[SevenNet-0 (machine-learned potential)] rhombohedral Zn2Hg2CdS5 (R3m): Voigt–Reuss–Hill shear modulus = 17.27 GPa, isotropic Young's modulus in the Voigt–Reuss–Hill (VRH) scheme = 46.84 GPa, elastic stiffness constant C11 = 79.95 GPa, elastic stiffness constant C12 = 41.43 GPa, elastic stiffness constant C13 = 36.91 GPa, elastic stiffness constant C33 = 98.80 GPa
[PET-OMat-S (machine-learned potential)] tetragonal CoAgP (P4/nmm): Voigt–Reuss–Hill shear modulus = 24.98 GPa, isotropic Young's modulus in the Voigt–Reuss–Hill (VRH) scheme = 69.84 GPa, elastic stiffness constant C11 = 156.2 GPa, elastic stiffness constant C12 = 72.42 GPa, elastic stiffness constant C13 = 102.0 GPa, elastic stiffness constant C33 = 177.4 GPa
[SevenNet-0 (machine-learned potential)] orthorhombic In2V3TiHf2C2 (Fmmm): Voigt–Reuss–Hill shear modulus = 58.70 GPa, isotropic Young's modulus in the Voigt–Reuss–Hill (VRH) scheme = 159.3 GPa, maximum zone-centre phonon frequency ω_max of the modelled cell = 699.7 cm⁻¹, Poisson's ratio (Voigt–Reuss–Hill average) = 0.357, longitudinal sound velocity vl (polycrystalline) = 5.463 km/s, polycrystalline transverse sound velocity = 2.578 km/s
[PET-OMAD-S (machine-learned potential)] In5Sb3As2 (C2): Voigt–Reuss–Hill shear modulus = 21.60 GPa, isotropic Young's modulus in the Voigt–Reuss–Hill (VRH) scheme = 56.05 GPa, Poisson's ratio (Voigt–Reuss–Hill average) = 0.297, empirically estimated Vickers hardness = 3.262 GPa, longitudinal sound velocity vl (polycrystalline) = 3.634 km/s, polycrystalline transverse sound velocity = 1.952 km/s
[HSE06 hybrid DFT] trigonal Cd2Au2Ba3As4 (P-3m1): Voigt–Reuss–Hill shear modulus = 32.87 GPa, isotropic Young's modulus in the Voigt–Reuss–Hill (VRH) scheme = 81.66 GPa, elastic stiffness constant C11 = 112.0 GPa, elastic stiffness constant C12 = 36.26 GPa, elastic stiffness constant C13 = 26.13 GPa, elastic stiffness constant C33 = 81.65 GPa
[DFT (PBEsol)] monoclinic yttrium orthoaluminate (YAlO3) (P21/m): Voigt–Reuss–Hill shear modulus = 60.53 GPa, isotropic Young's modulus in the Voigt–Reuss–Hill (VRH) scheme = 159.3 GPa, Poisson's ratio (Voigt–Reuss–Hill average) = 0.316, longitudinal sound velocity vl (polycrystalline) = 7.417 km/s, polycrystalline transverse sound velocity = 3.849 km/s [experiment: YAlO3 (perovskite structure, Pnma): longitudinal speed of sound 8.12 km/s (polycrystal), transverse speed of sound 4.57 km/s (polycrystal)]
[PET-OMat-S (machine-learned potential)] monoclinic HgCu2GeSTe2Se (Cm): Voigt–Reuss–Hill shear modulus = 19.63 GPa, isotropic Young's modulus in the Voigt–Reuss–Hill (VRH) scheme = 52.12 GPa, Poisson's ratio (Voigt–Reuss–Hill average) = 0.327, longitudinal sound velocity vl (polycrystalline) = 3.520 km/s, polycrystalline transverse sound velocity = 1.784 km/s, θD from elastic constants = 201.5 K
[DFT (PBEsol)] tetragonal PbGa2CdAs4 (I-42m): Voigt–Reuss–Hill shear modulus = 27.75 GPa, isotropic Young's modulus in the Voigt–Reuss–Hill (VRH) scheme = 71.73 GPa, elastic stiffness constant C11 = 81.29 GPa, elastic stiffness constant C12 = 45.83 GPa, elastic stiffness constant C13 = 44.90 GPa, elastic stiffness constant C33 = 84.01 GPa
[HSE06 hybrid DFT] CrAl4 (Im-3m): Voigt–Reuss–Hill shear modulus = 73.64 GPa, isotropic Young's modulus in the Voigt–Reuss–Hill (VRH) scheme = 177.0 GPa, elastic stiffness constant C11 = 223.4 GPa, elastic stiffness constant C12 = 36.61 GPa, elastic stiffness constant C44 = 62.78 GPa, maximum zone-centre phonon frequency ω_max of the modelled cell = 424.4 cm⁻¹
[MACE-MPA-0 (machine-learned potential)] orthorhombic NiCo3Rh2Ti2 (Fmmm): Voigt–Reuss–Hill shear modulus = 94.21 GPa, isotropic Young's modulus in the Voigt–Reuss–Hill (VRH) scheme = 242.7 GPa, maximum zone-centre phonon frequency ω_max of the modelled cell = 264.8 cm⁻¹, E_mix (ref. TiRhCo2 and TiRhNi2, both P4/mmm) = 2.117 meV atom⁻¹, Poisson's ratio (Voigt–Reuss–Hill average) = 0.288, longitudinal sound velocity vl (polycrystalline) = 6.005 km/s
[MACE-MPA-0 (machine-learned potential)] hexagonal Al3AuCa3Si2 (P-62m): Voigt–Reuss–Hill shear modulus = 45.48 GPa, isotropic Young's modulus in the Voigt–Reuss–Hill (VRH) scheme = 113.2 GPa, elastic stiffness constant C11 = 117.4 GPa, elastic stiffness constant C12 = 44.71 GPa, elastic stiffness constant C13 = 48.22 GPa, elastic stiffness constant C33 = 154.7 GPa
[MACE-MPA-0 (machine-learned potential)] La4Sn3PbO4 (I4mm): Voigt–Reuss–Hill shear modulus = 17.52 GPa, isotropic Young's modulus in the Voigt–Reuss–Hill (VRH) scheme = 47.98 GPa, maximum zone-centre phonon frequency ω_max of the modelled cell = 469.6 cm⁻¹, E_mix (ref. LaSnO and LaPbO, both P4/nmm) = 3.076 meV atom⁻¹, Poisson's ratio (Voigt–Reuss–Hill average) = 0.369
[DFT (PBEsol)] Cu2TlAlS4 (I-42m): Voigt–Reuss–Hill shear modulus = 27.84 GPa, isotropic Young's modulus in the Voigt–Reuss–Hill (VRH) scheme = 74.54 GPa, elastic stiffness constant C11 = 99.01 GPa, elastic stiffness constant C12 = 65.98 GPa, elastic stiffness constant C13 = 65.91 GPa, elastic stiffness constant C33 = 99.94 GPa
[PET-OMat-S (machine-learned potential)] orthorhombic Ga2Al2SbAs3 (Pmm2): Voigt–Reuss–Hill shear modulus = 35.53 GPa, isotropic Young's modulus in the Voigt–Reuss–Hill (VRH) scheme = 88.55 GPa, Poisson's ratio (Voigt–Reuss–Hill average) = 0.246, empirically estimated Vickers hardness = 5.365 GPa, longitudinal sound velocity vl (polycrystalline) = 4.873 km/s, polycrystalline transverse sound velocity = 2.828 km/s
[PET-OMAD-S (machine-learned potential)] triclinic PbSnCd2PAs3 (P1): Voigt–Reuss–Hill shear modulus = 23.09 GPa, isotropic Young's modulus in the Voigt–Reuss–Hill (VRH) scheme = 60.42 GPa, Poisson's ratio (Voigt–Reuss–Hill average) = 0.308, longitudinal sound velocity vl (polycrystalline) = 3.728 km/s, polycrystalline transverse sound velocity = 1.963 km/s, θD from elastic constants = 215.3 K
[DFT (PBEsol)] tetragonal Cu2MgGeTe4 (I-42m): Voigt–Reuss–Hill shear modulus = 19.20 GPa, isotropic Young's modulus in the Voigt–Reuss–Hill (VRH) scheme = 51.23 GPa, elastic stiffness constant C11 = 68.22 GPa, elastic stiffness constant C12 = 45.24 GPa, elastic stiffness constant C13 = 42.80 GPa, elastic stiffness constant C33 = 65.66 GPa
[PET-OMAD-S (machine-learned potential)] tetragonal In2SbS (P4/mmm): Voigt–Reuss–Hill shear modulus = 28.27 GPa, isotropic Young's modulus in the Voigt–Reuss–Hill (VRH) scheme = 73.17 GPa, elastic stiffness constant C11 = 93.80 GPa, elastic stiffness constant C12 = 57.13 GPa, elastic stiffness constant C13 = 25.58 GPa, elastic stiffness constant C33 = 129.3 GPa
[MACE-MPA-0 (machine-learned potential)] cubic ZnNi2Sb (Fm-3m): Voigt–Reuss–Hill shear modulus = 12.58 GPa, isotropic Young's modulus in the Voigt–Reuss–Hill (VRH) scheme = 36.50 GPa, elastic stiffness constant C11 = 125.9 GPa, elastic stiffness constant C12 = 121.0 GPa, elastic stiffness constant C44 = 31.13 GPa, Poisson's ratio (Voigt–Reuss–Hill average) = 0.450
[EAM (force field)] orthorhombic Cu5Co (Cmmm): Voigt–Reuss–Hill shear modulus = 52.73 GPa, isotropic Young's modulus in the Voigt–Reuss–Hill (VRH) scheme = 139.6 GPa, Poisson's ratio (Voigt–Reuss–Hill average) = 0.324, longitudinal sound velocity vl (polycrystalline) = 4.771 km/s, polycrystalline transverse sound velocity = 2.434 km/s, θD from elastic constants = 357.5 K
[PET-OMat-S (machine-learned potential)] hexagonal Cu3Ni2Zr (P6/mmm): Voigt–Reuss–Hill shear modulus = 62.31 GPa, isotropic Young's modulus in the Voigt–Reuss–Hill (VRH) scheme = 164.0 GPa, elastic stiffness constant C11 = 239.5 GPa, elastic stiffness constant C12 = 114.1 GPa, elastic stiffness constant C13 = 97.12 GPa, elastic stiffness constant C33 = 243.1 GPa
[MACE-MPA-0 (machine-learned potential)] trigonal TlKS (P3m1): Voigt–Reuss–Hill shear modulus = 7.12 GPa, isotropic Young's modulus in the Voigt–Reuss–Hill (VRH) scheme = 18.66 GPa, elastic stiffness constant C11 = 26.42 GPa, elastic stiffness constant C12 = 9.12 GPa, elastic stiffness constant C13 = 12.26 GPa, elastic stiffness constant C33 = 29.11 GPa
[PET-OMAD-S (machine-learned potential)] CsZnInBr2Cl4 (C2): Voigt–Reuss–Hill shear modulus = 5.34 GPa, isotropic Young's modulus in the Voigt–Reuss–Hill (VRH) scheme = 14.48 GPa, maximum zone-centre phonon frequency ω_max of the modelled cell = 266.4 cm⁻¹, E_mix (ref. CsZnInCl6 and CsZnInBr6, both P312) = -0.647 meV atom⁻¹, Poisson's ratio (Voigt–Reuss–Hill average) = 0.356, longitudinal sound velocity vl (polycrystalline) = 2.611 km/s
[DFT (PBEsol)] trigonal Al5GaSbAs5 (P3m1): Voigt–Reuss–Hill shear modulus = 36.43 GPa, isotropic Young's modulus in the Voigt–Reuss–Hill (VRH) scheme = 92.61 GPa, elastic stiffness constant C11 = 120.8 GPa, elastic stiffness constant C12 = 45.61 GPa, elastic stiffness constant C13 = 33.00 GPa
[SevenNet-0 (machine-learned potential)] Cd2MgZn3Te6 (P1): Voigt–Reuss–Hill shear modulus = 11.95 GPa, isotropic Young's modulus in the Voigt–Reuss–Hill (VRH) scheme = 32.36 GPa, maximum zone-centre phonon frequency ω_max of the modelled cell = 239.1 cm⁻¹, E_mix (ref. CdZn2Te3 and CdMg2Te3, both Imm2) = 0.995 meV atom⁻¹, Poisson's ratio (Voigt–Reuss–Hill average) = 0.354, longitudinal sound velocity vl (polycrystalline) = 3.200 km/s
[PET-OMat-S+D3(BJ) (machine-learned potential)] CaZnGeS4 (I-4): Voigt–Reuss–Hill shear modulus = 20.36 GPa, isotropic Young's modulus in the Voigt–Reuss–Hill (VRH) scheme = 52.28 GPa, elastic stiffness constant C11 = 76.50 GPa, elastic stiffness constant C12 = 25.64 GPa, elastic stiffness constant C13 = 31.54 GPa, elastic stiffness constant C33 = 43.85 GPa
[PET-MAD-S 1.6 (machine-learned potential)] rhombohedral Cd3Mg2SSe4 (R3m): Voigt–Reuss–Hill shear modulus = 16.80 GPa, isotropic Young's modulus in the Voigt–Reuss–Hill (VRH) scheme = 45.35 GPa, elastic stiffness constant C11 = 77.17 GPa, elastic stiffness constant C12 = 38.63 GPa, elastic stiffness constant C13 = 34.35 GPa, elastic stiffness constant C33 = 83.88 GPa
[MACE-MPA-0 (machine-learned potential)] trigonal Ga2MoTa3C2 (P3m1): Voigt–Reuss–Hill shear modulus = 100.0 GPa, isotropic Young's modulus in the Voigt–Reuss–Hill (VRH) scheme = 252.8 GPa, elastic stiffness constant C11 = 322.7 GPa, elastic stiffness constant C12 = 120.7 GPa, elastic stiffness constant C13 = 123.5 GPa, elastic stiffness constant C33 = 238.0 GPa
[PET-OMat-S (machine-learned potential)] orthorhombic In6NPSb4 (Pmm2): Voigt–Reuss–Hill shear modulus = 21.88 GPa, isotropic Young's modulus in the Voigt–Reuss–Hill (VRH) scheme = 56.35 GPa, Poisson's ratio (Voigt–Reuss–Hill average) = 0.288, longitudinal sound velocity vl (polycrystalline) = 3.642 km/s, polycrystalline transverse sound velocity = 1.989 km/s, θD from elastic constants = 211.2 K
[SevenNet-l3i5 (machine-learned potential)] PtNi3Al4 (Cmmm) (remark: doubtful: it relaxed to a cell whose proportions differ from the given one's by over 8%): Voigt–Reuss–Hill shear modulus = 26.77 GPa, isotropic Young's modulus in the Voigt–Reuss–Hill (VRH) scheme = 75.97 GPa, Poisson's ratio (Voigt–Reuss–Hill average) = 0.419, longitudinal sound velocity vl (polycrystalline) = 4.974 km/s, polycrystalline transverse sound velocity = 1.856 km/s, θD from elastic constants = 268.1 K
[GFN1-xTB (tight binding)] Sn2GeSi5 (Pmm2): Voigt–Reuss–Hill shear modulus = 33.19 GPa, isotropic Young's modulus in the Voigt–Reuss–Hill (VRH) scheme = 87.49 GPa, Poisson's ratio (Voigt–Reuss–Hill average) = 0.318, empirically estimated Vickers hardness = 5.011 GPa, longitudinal sound velocity vl (polycrystalline) = 5.698 km/s, polycrystalline transverse sound velocity = 2.943 km/s
[DFT (PBEsol)] tetragonal MgCaK2As2 (P-4m2): Voigt–Reuss–Hill shear modulus = 15.50 GPa, isotropic Young's modulus in the Voigt–Reuss–Hill (VRH) scheme = 38.93 GPa, elastic stiffness constant C11 = 55.60 GPa, elastic stiffness constant C12 = 10.04 GPa, elastic stiffness constant C13 = 16.33 GPa
[PET-OMat-S (machine-learned potential)] Fe2CuAl3 (P4/mmm): Voigt–Reuss–Hill shear modulus = 83.45 GPa, isotropic Young's modulus in the Voigt–Reuss–Hill (VRH) scheme = 210.6 GPa, elastic stiffness constant C11 = 223.0 GPa, elastic stiffness constant C12 = 120.9 GPa, elastic stiffness constant C13 = 111.3 GPa, elastic stiffness constant C33 = 197.5 GPa